Simulation summary

## Ir4Pd2InGa5 [I4/mmm]
AM05 results
remark: doubtful: it includes the strain energy of another functional's geometry
formation energy referenced to the P4/mmm phases of Ir2PdGa3 and Ir2PdIn3: 30.61 meV/atom